Calculated properties

Task: estimate the r2SCAN+rVV10 result for a neutral missing rubidium atom in cesium rubidium sulfide CsRbS2 (space group Imm2, no. 44) (32 atoms per supercell) (remark: doubtful: the moment doesn't fit the electron count, so bands are partly filled on this k-mesh).
Answer: total spin magnetic moment of the cell 0.822 μB and largest local spin magnetic moment μ_spin 0.068 μB

Q: What does hybrid DFT (HSE06) give for intermetallic Pt2Cu13 (space group P-1, no. 2)?
A: The calculated E_gap is 0.00 eV.